{"compound": "VHfTaC3", "space_group": "P3m1, trigonal", "system": "+0.5% biaxial strain in the (0001) plane", "method": "DFT-PBE", "lattice strain Δd/d0 of the (0001) planes [%]": -0.312}
{"compound": "1T-PtS2", "system": "-1.2% biaxial strain in the (0001) plane", "method": "rev-vdW-DF2", "lattice strain Δd/d0 of the (0001) planes [%]": 2.704}
{"compound": "Fe2Ni3", "space_group": "P-3m1", "system": "-1.5% biaxial strain in the (0001) plane", "method": "DFT-PBE", "lattice strain Δd/d0 of the (0001) planes [%]": 0.820}
{"compound": "LiAlS2", "space_group": "P3m1, trigonal", "system": "-3% biaxial strain in the (0001) plane", "method": "DFT-PBEsol", "lattice strain Δd/d0 of the (0001) planes [%]": 2.315}
{"compound": "β-Si3N4", "space_group": "P63/m", "system": "-1.6% biaxial strain in the (0001) plane", "method": "DFT-PBEsol", "lattice strain Δd/d0 of the (0001) planes [%]": 0.745}
{"compound": "wurtzite ZnS", "space_group": "P63mc", "system": "-1% biaxial strain in the (0001) plane", "method": "DFT-r2SCAN", "lattice strain Δd/d0 of the (0001) planes [%]": 0.574}
{"compound": "CdI2-type HfSe2", "system": "+0.5% biaxial strain in the (0001) plane", "method": "PBE+D3(BJ)", "lattice strain Δd/d0 of the (0001) planes [%]": -0.198}
{"compound": "Ta2Nb3N5", "space_group": "P-6m2, hexagonal", "system": "-0.75% biaxial strain in the (0001) plane", "method": "DFT-PBE", "lattice strain Δd/d0 of the (0001) planes [%]": 0.267}
{"compound": "CuPt-ordered InGaSb2", "system": "+1.2% biaxial strain in the (0001) plane", "method": "DFT-PBE", "lattice strain Δd/d0 of the (0001) planes [%]": -0.661}
{"compound": "AlGa3B4N4P4", "space_group": "P-6m2", "system": "+1% biaxial strain in the (0001) plane", "method": "PBE+D3(BJ)", "lattice strain Δd/d0 of the (0001) planes [%]": -0.026}
{"compound": "Co2Al5", "space_group": "P63/mmc", "system": "+1.5% biaxial strain in the (0001) plane", "method": "DFT-r2SCAN", "lattice strain Δd/d0 of the (0001) planes [%]": -0.704}
{"compound": "BiSb3Te6", "space_group": "R3m, rhombohedral", "system": "-4.5% biaxial strain in the (0001) plane", "method": "PBE+D3(BJ)", "lattice strain Δd/d0 of the (0001) planes [%]": 4.608}
{"compound": "ZnNi3O4", "space_group": "R-3m, rhombohedral", "system": "-2% biaxial strain in the (0001) plane", "method": "DFT-PBEsol", "lattice strain Δd/d0 of the (0001) planes [%]": 2.427}
{"compound": "Si2GeSn", "space_group": "P3m1, trigonal", "system": "-1.5% biaxial strain in the (0001) plane", "method": "DFT-PBE", "lattice strain Δd/d0 of the (0001) planes [%]": 0.521}
{"compound": "IrCo3", "space_group": "P-6m2, hexagonal", "system": "+2% biaxial strain in the (0001) plane", "method": "DFT-PBEsol", "lattice strain Δd/d0 of the (0001) planes [%]": -1.358}
{"compound": "Au7In3Sn2Bi3", "space_group": "P3m1", "system": "-1% biaxial strain in the (0001) plane", "method": "DFT-PBE", "lattice strain Δd/d0 of the (0001) planes [%]": 1.930}
{"compound": "Ga3P2Sb", "space_group": "P3m1, trigonal", "system": "-3% biaxial strain in the (0001) plane", "method": "DFT-r2SCAN", "lattice strain Δd/d0 of the (0001) planes [%]": 1.334}
{"compound": "hcp Zr", "system": "-2.4% biaxial strain in the (0001) plane", "method": "DFT-PBEsol", "lattice strain Δd/d0 of the (0001) planes [%]": 2.307}
{"compound": "NbWSe3Te", "space_group": "P3m1", "system": "+2% biaxial strain in the (0001) plane", "method": "rev-vdW-DF2", "lattice strain Δd/d0 of the (0001) planes [%]": -0.905}
{"compound": "TiMn2 Laves phase", "system": "+2.4% biaxial strain in the (0001) plane", "method": "DFT-PBE", "lattice strain Δd/d0 of the (0001) planes [%]": -2.261}
{"compound": "GaAl2N3", "space_group": "P3m1, trigonal", "system": "+1% biaxial strain in the (0001) plane", "method": "DFT-PBE", "lattice strain Δd/d0 of the (0001) planes [%]": -0.503}
{"compound": "SnGe3Si12", "space_group": "R3m, rhombohedral", "system": "+1.5% biaxial strain in the (0001) plane", "method": "DFT-r2SCAN", "lattice strain Δd/d0 of the (0001) planes [%]": -0.550}
{"compound": "Pd6GeSi2", "space_group": "P-62m, hexagonal", "system": "+2% biaxial strain in the (0001) plane", "method": "DFT-r2SCAN", "lattice strain Δd/d0 of the (0001) planes [%]": -3.681}
{"compound": "Be5Sc", "space_group": "P6/mmm, hexagonal", "system": "-0.5% biaxial strain in the (0001) plane", "method": "DFT-r2SCAN", "lattice strain Δd/d0 of the (0001) planes [%]": 0.170}
{"compound": "CdSiAs2", "space_group": "R3m, rhombohedral", "system": "-1.2% biaxial strain in the (0001) plane", "method": "DFT-PBEsol", "lattice strain Δd/d0 of the (0001) planes [%]": 0.845}
{"compound": "TiMoAlC", "space_group": "P-3m1, trigonal", "system": "+3% biaxial strain in the (0001) plane", "method": "DFT-PBEsol", "lattice strain Δd/d0 of the (0001) planes [%]": -1.954}
{"compound": "ZrNiAl", "space_group": "P-62m", "system": "-3% biaxial strain in the (0001) plane", "method": "DFT-PBEsol", "lattice strain Δd/d0 of the (0001) planes [%]": 5.711}
{"compound": "layered α-LiAlO2", "system": "-0.5% biaxial strain in the (0001) plane", "method": "DFT-PBEsol", "lattice strain Δd/d0 of the (0001) planes [%]": 0.123}
{"compound": "CdZnTe2", "space_group": "P3m1, trigonal", "system": "-0.8% biaxial strain in the (0001) plane", "method": "DFT-PBE", "lattice strain Δd/d0 of the (0001) planes [%]": 0.494}
{"compound": "MgSiN2", "space_group": "P3m1, trigonal", "system": "+1.5% biaxial strain in the (0001) plane", "method": "DFT-PBE", "lattice strain Δd/d0 of the (0001) planes [%]": -0.625}
{"compound": "Si2CGe", "space_group": "P3m1, trigonal", "system": "-3% biaxial strain in the (0001) plane", "method": "DFT-PBE", "lattice strain Δd/d0 of the (0001) planes [%]": 1.859}
{"compound": "Nb2CAs MAX phase", "system": "+1.5% biaxial strain in the (0001) plane", "method": "DFT-r2SCAN", "lattice strain Δd/d0 of the (0001) planes [%]": -1.167}